Computed values

Mn2MoO6 in Aea2
functional: r2SCAN+U
volume per atom: 12.3 Å3/atom